According to r2SCAN+D3(BJ), In3GaSe2S2 (Cm) has a hole mass (harmonic mean over directions) of 0.429 m_e. At the DFT (LDA) level, Ga6ScAlO12 (No. 148) shows a hole mass (harmonic mean over directions) of 2.324 m_e. At the MGGAC level, Ca3Ga2As4 (No. 15) shows a hole mass (harmonic mean over directions) of 0.306 m_e. According to GLLB-SC, In2GaN3 (No. 164) (in the Sc2GaN3 lattice) (remark: doubtful) has a hole mass (harmonic mean over directions) of 0.724 m_e. At the LDA (VWN) level, LiIn2AlCl6 (No. 225) shows a hole mass (harmonic mean over directions) of 0.847 m_e. According to mBEEF, MgCd5S4TeSe (No. 8) (remark: doubtful) has a hole mass (harmonic mean over directions) of 0.484 m_e. According to DFT (LDA), CaIn2Se4 (No. 97) has a hole mass (harmonic mean over directions) of 0.521 m_e. At the rVV10 level, Sn3S5Se (No. 8) (remark: doubtful) shows a hole mass (harmonic mean over directions) of 0.737 m_e. At the DFT (LDA) level, ZnAlCl4 (P-1) (remark: doubtful) shows a hole mass (harmonic mean over directions) of 3.901 m_e. At the r2SCAN+D4 level, InGaAl4Te6 (Cm) shows a hole mass (harmonic mean over directions) of 0.499 m_e and an energy of mixing from GaAl2Te3 and InAl2Te3 in the C2/m structure of 3.006 meV/atom. At the OFR2 level, KSbTe2 (No. 160) shows a hole mass (harmonic mean over directions) of 0.811 m_e. According to DFT (LDA), ZnInGaSe3Te (No. 1) has a hole mass (harmonic mean over directions) of 0.239 m_e. At the hybrid DFT (HSE06) level, RbKCa2Sb2 (No. 99) (remark: doubtful) shows a hole mass (harmonic mean over directions) of 2.049 m_e. At the r2SCAN+rVV10 level, FrCuS (No. 63) (remark: doubtful) shows a hole mass (harmonic mean over directions) of 0.548 m_e. According to DFT (LDA), Ga3Al4Sb7 (R3m) has a hole mass (harmonic mean over directions) of 0.088 m_e. At the DFT (LDA) level, Ca2Hf3O8 (No. 12) (remark: doubtful) shows a hole mass (harmonic mean over directions) of 1.892 m_e.